Calculated properties

Task: estimate the harmonic transition-state theory on optB88-vdW//rev-vdW-DF2 result for the reaction Ir(EtCp)(chd)* → Ir(EtCp)* + chd* on Ir(211) precovered with 7.7 NH per nm² (1.82 nm² cell, chd: 1,3-cyclohexadiene) (remark: the same calculation in rev-vdW-DF2 missed its lab check on clean surfaces' barriers; the barrier may be too high, as the path starts above the reactants' lowest state; may be too fast, as any rise to the separated fragments isn't counted).
Answer: log10 of the reaction probability per collision from the gas (300 °C, if the layer doesn't block it) -0.6

Q: What does harmonic transition-state theory on r²SCAN+rVV10//rev-vdW-DF2 give for the reaction Ti(N(CH3)2)4* → Ti(N(CH3)2)3* + N(CH3)2* on Si-terminated C54-TiSi2(111) precovered with 13.2 H per nm² (1.82 nm² cell) (remark: the same calculation in rev-vdW-DF2 missed its lab check on clean surfaces' barriers; the layer has a lower arrangement that the search missed; the surface itself rearranges; counts from the reactant's rearranged layer; the top may be too high, as its layer is in a higher form than the reactant's; the search may have missed a lower arrangement of the layer; may include a further rebuilding of the surface; any barrier to entering the layer is left out; may be too fast, as any rise to the separated fragments isn't counted)?
A: The log10 of the reaction probability per collision from the gas (300 °C, if the layer doesn't block it) is -8.5.

Task: estimate the harmonic transition-state theory on RPBE//rev-vdW-DF2 result for the dissociation of Co(CO)₃(NO)* into Co(CO)₂(NO)* and CO* on the Si-terminated CoSi₂(111) slab precovered by N(CH₃)₂ at 2.7 per nm² (lateral cell area: 1.12 nm²) (remark: any barrier to entering the layer is left out; DFT didn't follow the whole path; may be too fast, as any rise to the separated fragments isn't counted).
Answer: log10 of the reaction probability per collision from the gas (300 °C, if the layer doesn't block it) -23.4

Task: estimate the harmonic transition-state theory on rev-vdW-DF2 result for the reaction HF* → F* + H* on Ru/Si-terminated CsCl-type RuSi(110) precovered with 14.4 F per nm² (0.97 nm² cell) (remark: this method missed its lab check on clean surfaces' barriers; the layer has a lower arrangement that the search missed; the surface itself rearranges; counts from the reactant's rearranged layer; the search may have missed a lower arrangement of the layer; may include a further rebuilding of the surface; the layer is metastable).
Answer: log10 of the reaction probability per collision from the gas (300 °C, if the layer doesn't block it) -12.4

Q: What does harmonic transition-state theory on rev-vdW-DF2 give for (CH₃)₂NNH₂* dissociation into N(CH₃)₂* and NH₂* on Ru(0001) with 4.9 preadsorbed C₂H₅ per nm² (lateral cell area: 1.02 nm²) (remark: this method missed its lab check on clean surfaces' barriers; the layer has a lower arrangement that the search missed; the barrier may be too high, as the path starts above the reactants' lowest state; the search may have missed a lower arrangement of the layer; any barrier to entering the layer is left out; may be too fast, as any rise to the separated fragments isn't counted)?
A: The log10 of the reaction probability per collision from the gas (300 °C, if the layer doesn't block it) is -3.9.

Task: estimate the harmonic transition-state theory on optB88-vdW//rev-vdW-DF2 result for the reaction H2O2* → 2 OH* on Mo(110) precovered with 4.5 N(CH3)2 per nm² (1.12 nm² cell) (remark: the same calculation in rev-vdW-DF2 missed its lab check on clean surfaces' barriers; the layer rearranges into a higher form than its reference, and a lower one may exist; any barrier to entering the layer is left out; only an estimate, as no saddle converged).
Answer: log10 of the reaction probability per collision from the gas (300 °C, if the layer doesn't block it) 0.0

Q: What does harmonic transition-state theory on optB88-vdW//rev-vdW-DF2 give for the reaction Co(tmeda)Cl2* → Co(tmeda)Cl* + Cl* on Co(0001) (tmeda: tetramethylethylenediamine) (remark: the same calculation in rev-vdW-DF2 missed its lab check on barriers; the path may not begin at the reactant's pose; it probably has a faster way to split; no saddle was found on the path; further bonds break past the saddle)?
A: The log10 of the reaction probability per collision from the gas (300 °C) is 0.0.

Task: estimate the harmonic transition-state theory on r²SCAN+rVV10//rev-vdW-DF2 result for SiCl₂(ads) → SiCl(ads) + Cl(ads) on Si-terminated Mo₃Si(110) at an Cl precoverage of 4.4 nm⁻² (lateral cell area: 1.35 nm²) (remark: the same calculation in rev-vdW-DF2 missed its lab check on clean surfaces' barriers; any barrier to entering the layer is left out).
Answer: log10 of the reaction probability per collision from the gas (300 °C, if the layer doesn't block it) 0.0

Task: estimate the harmonic transition-state theory on r²SCAN+rVV10//rev-vdW-DF2 result for the reaction AlCpCl2* → AlCpCl* + Cl* on Al-terminated NiAl(100) (remark: the same calculation in rev-vdW-DF2 missed its lab check on barriers).
Answer: log10 of the reaction probability per collision from the gas (300 °C) 0.0

Task: estimate the harmonic transition-state theory on r²SCAN+rVV10//rev-vdW-DF2 result for the decomposition of Al(CH₃)₂Cl* to Al(CH₃)Cl* + CH₃* on the (111) face of Al₃Sc terminated by both aluminum and scandium and carrying 16.4 Al adatoms per square nanometer (lateral cell area: 1.16 nm²) (remark: the same calculation in rev-vdW-DF2 missed its lab check on clean surfaces' barriers; the saddle has no imaginary mode on a rigid slab; the surface itself rearranges; may be too fast, as any rise to the separated fragments isn't counted).
Answer: log10 of the reaction probability per collision from the gas (300 °C) 0.0

Task: estimate the harmonic transition-state theory on rev-vdW-DF2 result for the surface reaction NiCl₂(ads) → NiCl(ads) + Cl(ads) on Ni/Si-terminated NiSi(111) initially covered with 5.2 I adatoms per nm² (lateral cell area: 1.16 nm²) (remark: this method missed its lab check on clean surfaces' barriers; the barrier may be too high, as the path starts above the reactants' lowest state; the saddle has no imaginary mode on a rigid slab; the layer rearranges into a higher form than its reference, and a lower one may exist; any barrier to entering the layer is left out; the saddle is mainly another motion than the bond's breaking).
Answer: log10 of the reaction probability per collision from the gas (300 °C, if the layer doesn't block it) 0.0

Q: What does harmonic transition-state theory on r²SCAN+rVV10//rev-vdW-DF2 give for the reaction SiH2I2* → SiH2I* + I* on Si-terminated PtSi(011) (axes b < a < c) precovered with 6.3 I per nm² (lateral cell area: 1.58 nm²) (remark: the same calculation in rev-vdW-DF2 missed its lab check on clean surfaces' barriers; the barrier may be too high, as the path starts above the reactants' lowest state; the layer rearranges into a higher form than its reference, and a lower one may exist)?
A: The log10 of the reaction probability per collision from the gas (300 °C, if the layer doesn't block it) is -16.7.